DFT results

r2SCAN+rVV10 with HSE06 band edges predicts that a SiC(110) [F-43m]/InOF(101) junction has a valence band offset Ev(SiC) − Ev(InOF) of 1.35 eV and a conduction band offset Ec(SiC) − Ec(InOF) of 0.43 eV.

r2SCAN+rVV10 with HSE06 band edges predicts that rock-salt NbN(100)/Ca3SnO(100) (remark: this method failed a lab check: a barrier's change between two metals on one substrate) has a barrier height ΦBn of 0.64 eV and a barrier height ΦBp of -0.40 eV.

r2SCAN+rVV10 predicts that ZrSiTe/monolayer GaSe has an unrelaxed work of adhesion of 0.237 J/m2, an interfacial spacing of 3.642 Å, a WF of the contact of 4.904 eV and a vacuum level shift on adding the 2D layer of -0.036 eV.

r2SCAN+rVV10 gives I-42d AgGaSe2(101) on Imma SiB3(100) an interfacial work of separation of 2.38 J/m2, a d_min (film–substrate) of 2.02 Å and an interface dipole barrier of -0.08 eV.

HSE06+SOC gives the InxAl1−xAs (x = 0.9375)/Hg0.5Mg0.5S0.25Se0.4375Te0.3125 interface, pseudomorphic on GaSb(110) (remark: this method failed a lab check: barrier for electrons) a conduction band offset Ec(Hg0.5Mg0.5S0.25Se0.4375Te0.3125) − Ec(In0.9375Al0.0625As) of 0.295 eV.

r2SCAN+rVV10 predicts that a film of TaNi2(001) on SiO2(001) [I-42d] has a d_min (film–substrate) of 1.90 Å and an interface dipole barrier of -3.91 eV.

r2SCAN+rVV10 predicts that a film of HfB2(10-11) on Lu2SiO5(20-1) (remark: this method failed a lab check: work of separation) has an interfacial work of separation of 1.45 J/m2.

r2SCAN+rVV10 predicts that a film of ZrNi3(0001) on cubic ZrO2(111) has a d_min (film–substrate) of 1.97 Å and an interface dipole barrier of 0.67 eV.

r2SCAN+rVV10 predicts that Sr(111) on Ta2B(101) (CuAl2 structure) has an interfacial work of separation of 2.04 J/m2, an adhesion energy Wad (capped at twice the metal's surface energy) of 0.86 J/m2, a contact angle of 0 ° and an interfacial separation of 2.34 Å.

r2SCAN+rVV10 predicts that Fm-3m SrS(100) on Cmcm InPO4(112) has an interfacial work of separation of 0.66 J/m2, a d_min (film–substrate) of 2.46 Å and an interface dipole barrier of -2.22 eV.

r2SCAN with HSE06 band edges predicts that NbB2 on InAs(100) (remark: this method failed a lab check: a barrier's change between two contacts on one III–V crystal; this method failed a lab check: a barrier's change between two nitrides or other such compounds on Si or Ge) has a barrier height ΦBn of -0.55 eV and a barrier height ΦBp of 0.80 eV.

r²SCAN gives a film of crystalline Hf3Nb on amorphous ZrO2, interfacial oxygen 7 nm⁻² (remark: a learned potential made the glass; this method failed its lab check) a WF_eff of 3.501 eV.

HSE06+SOC gives the GaAs1−xSbx (x = 0.5625)/GaAs1−xSbx (x = 0.6875) interface, pseudomorphic on AlAs0.5625Sb0.4375(110) a conduction band offset Ec(GaAs0.3125Sb0.6875) − Ec(GaAs0.4375Sb0.5625) of 0.133 eV, a valence band offset Ev(GaAs0.4375Sb0.5625) − Ev(GaAs0.3125Sb0.6875) of -0.135 eV, a theoretical energy gap of GaAs0.4375Sb0.5625 of 0.696 eV and a theoretical energy gap of GaAs0.3125Sb0.6875 of 0.694 eV.

a dielectric-dependent hybrid+SOC gives the β-(AlxGa1−x)2O3 (x = 0.25)/β-AlInxGa1−xO3 (x = 0.25) interface, pseudomorphic on β-Al0.5Ga1.5O3(−201) (remark: this method failed a lab check: barrier for holes) a valence band offset Ev(β-Al0.5Ga1.5O3) − Ev(β-AlIn0.25Ga0.75O3) of -0.029 eV.

r2SCAN+rVV10 gives a vertical GaS/SnSe heterostructure of monolayers an interlayer binding energy of 16.62 meV/Å², an interlayer spacing of 3.372 Å and an interfacial dipole step ΔV of -0.049 eV.

r2SCAN with HSE06 band edges predicts that a film of largely disordered ReZr on amorphous HfO2, interfacial oxygen 4.5 nm⁻² (remark: a learned potential made the glass; doubtful) has a barrier height ΦBp of 4.169 eV.